Calculated properties

| Crystal | Case | Functional | Minimum Al-Cu internuclear distance [Å] | Bader charge on the aluminum solute [e] | Δδn (normal expansion, relative to clean GB) [Å] |
|---|---|---|---|---|---|
| Al at the Σ13 (431)[-111] symmetric tilt grain boundary in fcc Cu | substituting for Cu, 1.02 solute atoms per nm² | r²SCAN | 2.51 | 1.50 | 0.03 |